{"compound": "B₃FO₉Sr₅", "space_group": "Cm, #8", "system": "in the unit cell of Ca₅B₃O₉F", "method": "DFT-r2SCAN", "conduction-band effective mass [m0]": 0.60}
{"compound": "C8H6N2O2Se4", "space_group": "P-1", "system": "at 1.5 GPa", "method": "DFT-r2SCAN", "remark": "doubtful", "conduction-band effective mass [m0]": 0.50}
{"compound": "AuO₆ScSr₂", "space_group": "Fm3̄m, #225", "system": "under 3 GPa pressure", "method": "mTASK", "remark": "doubtful", "conduction-band effective mass [m0]": 0.46}
{"compound": "C₁₈H₁₆N₂S₄", "space_group": "P1̄, #2", "method": "HSE06+D3", "conduction-band effective mass [m0]": 1.04}
{"compound": "Be₂MgTe₆Zn₃", "space_group": "P3m1, #156", "method": "PBEsol+D3(BJ)", "conduction-band effective mass [m0]": 0.13}
{"compound": "K2PdHg2Cl8", "space_group": "C2/m", "system": "+3% biaxial strain in the (100) plane, other dimensions held", "method": "DFT-r2SCAN", "remark": "doubtful", "conduction-band effective mass [m0]": 1.78}
{"compound": "Cu₂MnS₄Zr", "space_group": "Fmm2, #42", "method": "PBEsol+U", "conduction-band effective mass [m0]": 0.63}
{"compound": "delafossite CuLaO₂", "system": "(112̄0)-plane biaxial strain: +3%", "method": "vdW-DF", "conduction-band effective mass [m0]": 0.76}